HSE gives BeS (R3m) a theoretical least direct gap of 5.90 eV. HSE06+D3 predicts that In2SbP (I-42d) has a theoretical least direct gap of 0.99 eV, a theoretical band gap with spin-orbit coupling of 0.86 eV, a density of 5.53 g/cm³ and an energy above competing phases of 22 meV/atom. HSE gives chair graphane (CH) a theoretical least direct gap of 4.82 eV. r²SCANh predicts that Sr4GeN4 (C2/c) has a theoretical least direct gap of 2.10 eV, a theoretical band gap with spin-orbit coupling of 2.00 eV, a density of 4.89 g/cm³ and an energy above competing phases of 24 meV/atom.